First-principles data

Compound, Space group, Theory, Result
Na3Ce2ZrSe6, C2/m, HSE06, theoretical minimum direct band gap 0.59 eV
Sc3Hf, Pmm2, r²SCAN, d ln μ/d ln V of the magnetic moment μ 0.47; inverse volume compressibility 67.1 GPa
C10H16Br2N2O2S, P-1, r²SCAN+rVV10, energy above the convex hull 224 meV atom⁻¹; cohesive energy E_c 4.34 eV/atom; mass density 1.99 g/cm^3
Cs2NaMnO4, P21/m, r²SCAN+U, EFG tensor eigenvalue V_zz for Na 0.57 ×10²¹ V/m²; electric field gradient asymmetry η at the sodium nucleus 0.13; Na NQCC (absolute value) 1.44 MHz; frequency of the uppermost Na NQR line 0.723 MHz; EFG tensor eigenvalue V_zz for Mn -0.63 ×10²¹ V/m²; electric field gradient asymmetry η at the manganese nucleus 0.68
Rb2Cu2ZrSe4, C2/m, r²SCAN+rVV10, mean atoms-in-molecules (AIM) charge on Rb 0.78 e; mean atoms-in-molecules (AIM) charge on Cu 0.36 e; mean atoms-in-molecules (AIM) charge on Zr 2.03 e; mean atoms-in-molecules (AIM) charge on Se -1.08 e
La2Ag2Al, C2/m, r²SCAN, B_0 54 GPa
C24H22Cl2CoN6O2, P-1, r²SCAN+rVV10, pressure coefficient of the band gap dE_g/dP -61.2 meV/GPa; theoretical V(dE_g/dV) 0.68 eV; theoretical change in the smallest direct energy gap per unit volumetric strain 0.73 eV; d ln μ/d ln V of the magnetic moment μ 0.01; inverse volume compressibility 11.2 GPa
MgPd6Ga, Cmmm, r²SCAN, shear modulus 43.8 GPa; E-modulus 120 GPa; Poisson ratio 0.37; mass density 10.2 g/cm^3; inverse volume compressibility 155 GPa; universal anisotropic index 2.2